We ran HSE06 on KNa4CuO2Se (P4/mmm) (under uniaxial strain of -3% in the [001] direction) and found that its computed band gap is 2.92 eV.